| compound | space group | case | method | (3+/+) CTL above the VBM [eV] | (3+/+) CTL below the CBM [eV] | (+/0) CTL above the VBM [eV] | (+/0) CTL below the CBM [eV] | (0/-) CTL above the VBM [eV] | (0/-) CTL below the CBM [eV] |
|---|---|---|---|---|---|---|---|---|---|
| Al<sub>7</sub>YN<sub>8</sub> | Cm, No. 8 | carbon replacing nitrogen (CN), Wyckoff site 2a, x = 0.7, y = 0, z = 0.01 | HSE06 | 0.36 | 4.17 | 0.83 | 3.69 | 1.19 | 3.34 |